DFT results

[r2SCAN] amorphous In-Ga oxide (In:Ga = 3:1), O atom (bonded to 4 In; 2.86 Å from the defect) at an O vacancy holding one H (charge -1; as H on metal; the missing O was bonded to 2 In and 2 Ga; nearest metals Ga at 2.0 Å, In at 2.2 Å, In at 2.4 Å, Ga at 2.5 Å and Ga at 3.3 Å) (remark: not checked against measurements; a learned potential made the glass; it may ionize in a larger cell; metals trap two of the electrons, and in HSE06 such forms are almost never as stable as charge +1; includes a lasting rearrangement of the glass; without the cell's charged background, about 0.2 eV higher per unit of positive charge; with the core hole its sign may differ): initial-state O 1s core-level binding energy shift relative to the O average in the defect-free film = 0.09 eV, initial-state O 1s core-level binding energy shift relative to the same atom in the defect-free structure = -0.02 eV
[PBEsol] bare AlN(10-10), band of the symmetric C-H stretch of CH3 bonded to Si (2 modes per cell) at the reacting site after the step SiMe3(NMe2) → SiMe3* + NMe2*, supercell cross-section 0.9 nm² (remark: the product may have lower forms): mean bond length ⟨r⟩ of the stretching bonds = 1.104 Å
[r²SCAN+rVV10] (101) surface of α-cristobalite SiO2 with a single-silanol density of 4.9 nm⁻², O atom (in C6H15O3Si; bonded to C and Si; accepting an H bond from O; one of 3 alike) of the adsorbed product of the step O-H* + Si(OEt)4 → O-Si(OEt)3* + EtOH, adsorption density 0.61 nm⁻² (remark: the product may have lower forms): O-C bond distance = 1.45 Å, O-Si bond distance = 1.63 Å, H-bond distance as acceptor, measured to the H on the donor O = 1.81 Å, vertical position with respect to the top non-H surface atom prior to adsorption = 1.4 Å
[a mean-field microkinetic model on rev-vdW-DF2 (worse than guessing on published processes)] Ir growth on Ir(211) by thermal ALD with Ir(C2H4)2Cp–O2–H2 cycles, doses: 10 Pa for 2 s then 100 Pa for 10 s then 100 Pa for 10 s, with 5 s purges (remark: this model missed its lab check; every site acts as a step edge in the model; the precursor already loosens a ligand as it lands; the model has no sink for the precursor's carbon, so any that stays limits growth; the precursor may go on decomposing, so the real window may end far lower; the film may be impure; by-products leave only because the model's crowding weakens their binding): low-temperature edge of the ALD window for temperatures scanned from 50 to 400 °C = 200 °C
[ωB97M-V//ωB97X-D3(BJ)] gaseous MoS2, name: molybdenum disulfide: spin degeneracy of the electronic ground state = 3
[r²SCAN+rVV10] a Ge dangling bond (backed by three O) near the interface of nitrided GeO2 on Ge(001), 5.1 Å into the amorphous GeO2 from interface 1, total charge 0, reaction: Ge• + H2 → Ge-H + H (remark: one path at one site in one model; a doubtful saddle; no saddle lies above both ends; not checked against measurements): forward reaction barrier = 0.96 eV
[HSE06 on r²SCAN geometries] amorphous 2:2:1 indium-gallium-zinc oxide, O atom (bonded to 1 In and 2 Ga at 1.81 to 2.09 Å), defect-free, melt-quenched sample 1 (remark: such values missed their lab check; a learned potential made the glass): ¹⁷O QCC (C_Q) = 3.46 MHz
[PBEsol] Cu (Fm-3m, #225), [001] step on the (110) surface, one atomic layer in height, derived from (650) without reconstruction, steps separated by terraces of width 13.9 Å (remark: the same calculation in r2SCAN+rVV10 missed its lab check): formation energy per step-edge period = 159 meV, step energy per unit length = 44.6 meV/Å